When O on C's site at the C core of the Lomer edge dislocation in SiC (F-43m) (Burgers vector 1/2⟨110⟩, line along ⟨110⟩, glide plane (001), core structure: 5/7 ring, one defect per 12.3 Å of line) is calculated with r²SCAN (remark: this method missed its lab check in Si; may be much too strong, as the cell's other dislocations add to the shear; the crystal between the cell's cores is strongly sheared), the defect–dislocation binding energy for q = +2, positive for attraction is 1.17 eV, the defect–dislocation binding energy for q = +1, positive for attraction is 1.53 eV and the defect–dislocation binding energy for q = 0, positive for attraction is 1.79 eV. When As_Al substitutional defect in the Al core of a 60° full dislocation in cubic aluminum arsenide (F-43m, cubic) (Burgers vector 1/2⟨110⟩, line along ⟨110⟩, glide plane (111), core structure: glide set, with a 5/7 ring and a single period, one defect per 16.1 Å of line) is calculated with dielectric-dependent r2SCAN hybrid on r2SCAN geometries (remark: the same calculation in r2SCAN missed its lab check in Si), the dislocation binding energy with the Fermi level at the middle of the band gap, positive if attractive, defect charge +1 in the bulk and 0 at the dislocation core is 3.11 eV. When Cu_Si at the extrinsic Frank partial in cubic silicon (Fd-3m, cubic) (Burgers vector 1/3⟨111⟩, line along ⟨110⟩, fault plane (111), core structure: 5/7 ring, with every atom fourfold, one defect per 15.4 Å of line) is calculated with dielectric-dependent r2SCAN hybrid on r2SCAN geometries (remark: the same calculation in r2SCAN missed its lab check), the defect–dislocation binding energy for q = -1, positive for attraction is 2.24 eV. When substitutional Se on the As site at the As-core 90° Shockley partial in cubic gallium arsenide (F-43m, cubic) (Burgers vector 1/6⟨112⟩, line along ⟨110⟩, glide plane (111), core structure: glide set, with the double-period reconstruction, one defect per 16.0 Å of line) is calculated with HSE06 on r2SCAN geometries (remark: the same calculation in r2SCAN missed its lab check in Si; includes the potential of a charged line, which depends on the cell), the dislocation binding energy with the Fermi level at the middle of the band gap, positive if attractive, defect charge +1 in the bulk and -1 at the dislocation core is 0.45 eV and the defect–dislocation binding energy for q = +1, positive for attraction is -0.10 eV.